First-principles data

Sb4As3I3 (C2/m), -1% biaxial strain in the (001) plane by PBE+D3(BJ) → longest center-to-vertex distance in the Sb coordination polyhedron 3.537 Å, strain perpendicular to the (001) plane 1.281 %
ordered Sb2S1.5Te1.5 (C2/m, monoclinic), (001) biaxial strain, ε = +2% by PBE+D3(BJ) → longest center-to-vertex distance in the Sb coordination polyhedron 3.061 Å, strain perpendicular to the (001) plane -1.440 %
In5GaSb6 (C2/m), at 0.5 GPa by DFT (r2SCAN) → longest center-to-vertex distance in the Sb coordination polyhedron 3.090 Å, relative change in volume ΔV/V0 -0.860 %
BiSbSeTe2 (Imm2) by DFT (PBE) → longest center-to-vertex distance in the Sb coordination polyhedron 3.341 Å
ordered In0.5Ga0.5As0.5Sb0.5 (Pmm2, orthorhombic), -2.4% [100] uniaxial strain by DFT (PBE) → longest center-to-vertex distance in the Sb coordination polyhedron 2.807 Å, mean transverse strain ε_trans 0.556 %
BiSbSe2I2 (Pmn21), -2.25% biaxial strain in the (010) plane by PBE+D3(BJ) → longest center-to-vertex distance in the Sb coordination polyhedron 2.767 Å, strain perpendicular to the (010) plane 1.610 %
Au2PbPSb (Amm2) by DFT (PBE) → longest center-to-vertex distance in the Sb coordination polyhedron 2.607 Å
CdSb (Pbca) by DFT (PBE) → longest center-to-vertex distance in the Sb coordination polyhedron 3.171 Å
Bi2Sb4SeTe8 (Cm), +3% biaxial strain in the (100) plane by r²SCAN+D3(BJ) → longest center-to-vertex distance in the Sb coordination polyhedron 3.250 Å, strain perpendicular to the (100) plane -2.921 %
marcasite-type osmium diantimonide, -2% [100] uniaxial strain by DFT (r2SCAN) → longest center-to-vertex distance in the Sb coordination polyhedron 3.268 Å, mean transverse strain ε_trans 0.632 %
MnZnSb2O7 (C2), -0.8% uniaxial strain along [010] by DFT (PBE) → longest center-to-vertex distance in the Sb coordination polyhedron 2.096 Å, mean transverse strain ε_trans 0.239 %
Ag3In3SnSb (Pm), -2.4% biaxial strain in the (010) plane by DFT (r2SCAN) → longest center-to-vertex distance in the Sb coordination polyhedron 2.950 Å, strain perpendicular to the (010) plane 3.376 %
AuSn8Sb (C222, orthorhombic), at 8 GPa by DFT (r2SCAN) → longest center-to-vertex distance in the Sb coordination polyhedron 3.086 Å, relative change in volume ΔV/V0 -10.98 %
clinocervantite (antimony tetroxide), +0.8% [001] uniaxial strain by DFT (PBEsol) → longest center-to-vertex distance in the Sb coordination polyhedron 2.217 Å, mean transverse strain ε_trans -0.105 %
In4N2PSb (Cm), -1% biaxial strain in the (001) plane by DFT (r2SCAN) → longest center-to-vertex distance in the Sb coordination polyhedron 2.805 Å, strain perpendicular to the (001) plane 1.112 %
ordered Al0.125In0.125Ga0.75Sb0.75As0.25 (Imm2, orthorhombic), -1.6% [010] uniaxial strain by DFT (r2SCAN) → longest center-to-vertex distance in the Sb coordination polyhedron 2.728 Å, mean transverse strain ε_trans 0.402 %
BiSb3SeTe5 (Cm), -2.4% biaxial strain in the (100) plane by PBE+D3(BJ) → longest center-to-vertex distance in the Sb coordination polyhedron 3.193 Å, strain perpendicular to the (100) plane 2.662 %
SbNbO4 (Pna2_1, orthorhombic) by DFT (r2SCAN) → longest center-to-vertex distance in the Sb coordination polyhedron 2.532 Å
Sb4SeTe5 (Cm), at 3 GPa by r²SCAN+D3(BJ) → longest center-to-vertex distance in the Sb coordination polyhedron 3.216 Å, relative change in volume ΔV/V0 -9.927 %
CsH2SbO4 (P21), -0.75% biaxial strain in the (001) plane by DFT (PBE) → longest center-to-vertex distance in the Sb coordination polyhedron 1.944 Å, strain perpendicular to the (001) plane 0.728 %
GaAlAsSb (Pmm2), -0.75% uniaxial strain along [100] by DFT (PBEsol) → longest center-to-vertex distance in the Sb coordination polyhedron 2.631 Å, mean transverse strain ε_trans 0.183 %
ordered Sb2Se1.5Te1.5 (Pmn2_1, orthorhombic) by PBE+D3(BJ) → longest center-to-vertex distance in the Sb coordination polyhedron 3.537 Å
Ge2BiSb3Te8 (Cm), at 2 GPa by DFT (r2SCAN) → longest center-to-vertex distance in the Sb coordination polyhedron 3.250 Å, relative change in volume ΔV/V0 -5.199 %
CaHfAl5Sb5 (Cm, monoclinic), (010) biaxial strain, ε = +0.5% by DFT (PBEsol) → longest center-to-vertex distance in the Sb coordination polyhedron 3.647 Å, strain perpendicular to the (010) plane -0.466 %
antimony pentoxide (P2_1/c, monoclinic), at 10 GPa by DFT (r2SCAN) → longest center-to-vertex distance in the Sb coordination polyhedron 2.111 Å, relative change in volume ΔV/V0 -5.585 %
Zn3PSb (Pmm2), -2.4% biaxial strain in the (001) plane by DFT (PBEsol) → longest center-to-vertex distance in the Sb coordination polyhedron 2.722 Å, strain perpendicular to the (001) plane 2.483 %
ordered In0.375Al0.625Sb (Cm, monoclinic), (010) biaxial strain, ε = +3% by DFT (PBEsol) → longest center-to-vertex distance in the Sb coordination polyhedron 2.865 Å, strain perpendicular to the (010) plane -1.753 %
BiSbTe3 (Cm, monoclinic), at 1 GPa by PBE+D3(BJ) → longest center-to-vertex distance in the Sb coordination polyhedron 3.268 Å, relative change in volume ΔV/V0 -2.903 %
ordered Sn0.5Ge0.5Sb2Se4 (Cm, monoclinic), (010) biaxial strain, ε = -3% by DFT (PBEsol) → longest center-to-vertex distance in the Sb coordination polyhedron 3.014 Å, strain perpendicular to the (010) plane 0.670 %
ordered In0.25Ga0.5Al0.25Sb0.5As0.5 (Cm, monoclinic), at 2 GPa by DFT (PBE) → longest center-to-vertex distance in the Sb coordination polyhedron 2.797 Å, relative change in volume ΔV/V0 -3.644 %
VSbO5 (Amm2, orthorhombic), [001]–[010] shear strain: +4.5% by DFT (LDA) → longest center-to-vertex distance in the Sb coordination polyhedron 2.044 Å
chromium diantimonide (Fdd2, orthorhombic), (010) biaxial strain, ε = +3% by DFT (PBE) → longest center-to-vertex distance in the Sb coordination polyhedron 2.932 Å, strain perpendicular to the (010) plane -1.427 %